[PET-OMAD-S (machine-learned potential)] TaSSe (P3m1, #156), substitutional iodine on the selenium site (site 4 of 4), 1 in 12 (remark: doubtful: it includes the strain energy of another functional's geometry): energy of substitution = 0.32 eV
[SevenNet-0+D3(BJ) (machine-learned potential)] Ge₃Si₃N₈ (Pm, #6), substitutional oxygen on the nitrogen site (site 3 of 8), 1 in 16: energy of substitution = -1.10 eV
[vdW-DF2] TaWSe4 (P-6m2), P substituting for Se (next to 3 W), 1 in 16 (remark: doubtful: it includes the strain energy of another functional's geometry): energy of substitution = 0.98 eV
[PBEsol+D3] stishovite (silica) (P4₂/mnm, #136), substitutional silver on the silicon site, 1 in 8 (remark: doubtful: it includes the strain energy of another functional's geometry): energy of substitution = 10.97 eV
[SevenNet-l3i5 (machine-learned potential)] Y2Sc2InN5 (R3m), Pb substituting for In, 1 in 4: energy of substitution = 1.92 eV
[LAK] Mg₂TeSe (P-4m2, #115), substitutional iodine on the tellurium site, 1 in 8 (remark: doubtful: it includes the strain energy of another functional's geometry): energy of substitution = 1.59 eV
[MACE-MPA-0 (machine-learned potential)] K3NbO8 (I-42m), N substituting for O (3-fold site), 1 in 16: energy of substitution = 2.54 eV
[PET-MAD-S 1.6 (machine-learned potential)] TaNb₂N₃ (P-6m2, #187), substitutional tungsten on the niobium site, under +1.5% of biaxial strain in the (0001) plane, 1 in 8: energy of substitution = 2.30 eV